First-principles data

crystal & space group & functional & distance between the nearest magnesium and nitrogen atoms [Å] & distance between the nearest protactinium and nitrogen atoms [Å] & distance between the nearest magnesium and antimony atoms [Å] \\
\hline
monoclinic Pa$_2$MgSb$_2$N$_2$ & C2/m, No. 12 & DFT (r2SCAN) & 2.14 & 2.24 & 2.97 \\